MoF$_2$ adsorbed on F-precovered Mo(110) with 3.6 F atoms per nm², surface cell area 1.12 nm² by rev-vdW-DF2 => nearest-neighbour distance from adsorbate Mo to surface Mo 2.47 Å, minimum bond length from adsorbed-species fluorine to surface molybdenum 2.21 Å, internal Mo-F bond length of the adsorbate 2.00 Å